amorphous HfO2 with 6.7 F per nm², intact adsorbed AlMe2Cl, coverage 0.84 per nm² | r2SCAN on r2SCAN+rVV10 geometries (remark: one small patch, and a learned potential made the glass; the surface is metastable, as it has a lower form) | vacuum level (VL) shift due to the adsorbate, referenced to the adsorbate-free surface 0.22 eV
Si(100)-(2×1) with two H atoms per dimer, one at each end, reacted NO (inserted into a surface Si-Si bond), θ = 0.85 nm⁻² | r2SCAN on r2SCAN+rVV10 geometries (remark: other products may be lower) | vacuum level (VL) shift due to the adsorbate, referenced to the adsorbate-free surface 0.36 eV
α-cristobalite SiO<sub>2</sub>(101) surface with 4.9 single silanol groups per nm², adsorbed product of the step O-H* + Fe(iPr-amd)2 → O-Fe(iPr-amd)* + HiPr-amd (iPr-amd = N,N'-diisopropylacetamidinato), θ = 0.61 nm⁻² | r2SCAN on r2SCAN+rVV10 geometries (remark: the product may have lower forms) | vacuum level (VL) shift due to the adsorbate, referenced to the adsorbate-free surface -0.65 eV
clean β-Ga<sub>2</sub>O<sub>3</sub>(010) slab, reacted hexafluorobutadiene (split into F (on Ga) and C4F5 (on Ga and O)), θ = 0.73 nm⁻² | r2SCAN on r2SCAN+rVV10 geometries (remark: the surface is metastable, as it has a lower form; other products may be lower) | vacuum level (VL) shift due to the adsorbate, referenced to the adsorbate-free surface 0.68 eV
hydroxylated anatase TiO<sub>2</sub>(001) surface (4.7 terminal OH/nm²), intact adsorbed EtOH, θ = 0.78 nm⁻² | r2SCAN on r2SCAN+rVV10 geometries (remark: the real surface's full reconstruction is left out) | vacuum level (VL) shift due to the adsorbate, referenced to the adsorbate-free surface -0.64 eV
clean a-Al<sub>2</sub>O<sub>3</sub> slab, intact adsorbed AlCl3, θ = 0.90 nm⁻² | r2SCAN on r2SCAN+rVV10 geometries (remark: one small patch, and a learned potential made the glass; partly dissociated, with a bond stretched by over 18%; a bond of the surface opens) | vacuum level (VL) shift due to the adsorbate, referenced to the adsorbate-free surface 0.28 eV
clean β-Si<sub>3</sub>N<sub>4</sub>(10-10) slab, reacted InMe3 (split into CH3In (on N) and 2 × CH3 (on Si)), θ = 0.76 nm⁻² | r2SCAN on r2SCAN+rVV10 geometries (remark: other products may be lower) | vacuum level (VL) shift due to the adsorbate, referenced to the adsorbate-free surface -1.29 eV